Computed values

Compound  Symmetry  Functional  Volume [Å³/atom]
NaGa3Ge  No. 107  r²SCAN+rVV10  20
TlHo3Te2  No. 71  r²SCAN+rVV10  28